r2SCAN+rVV10 run on hydrogen-passivated silicon (110) surface, reaction Si2H6(g) + H* → Si2H5* + H2(g) (exchange with a surface group; the molecule's Si atom gives one of its own H atoms to the leaving group, and takes the surface's) at a surface Si atom, surface supercell of 1.25 nm² finished: zero-point vibrational contribution to the activation energy out of the adsorbed precursor state = -0.10 eV, ΔZPE of the transition state relative to the separated reactants = -0.08 eV, ΔE_ZPE of adsorption, prior to reaction = 0.02 eV, zero-point energy correction to the reaction energy from the separated reactants to the separated products = -0.10 eV